Computed values

HISS run on InMnGaF6 (11-20) (P312, No. 149), 10.9 Å thick film finished: largest atomic spin magnetic moment = 4.479 μ_B
N12 run on Sr3MgIn2 (110) (P4/mmm, No. 123), 8.6 Å thick film finished: workfunction = 2.8 eV
hybrid DFT (HSE06) run on Mg2In9Ga (P4/mmm), Sn substituting for In (site 1 of 4), 11.1% Sn finished: density of states N(E) averaged over approximately EF ± 0.4 eV = 0.449 states/eV per atom
MVS run on Pt3Sb2 (Ibam, No. 72) finished: density of states N(E) averaged over approximately EF ± 0.2 eV = 0.310 states/eV per atom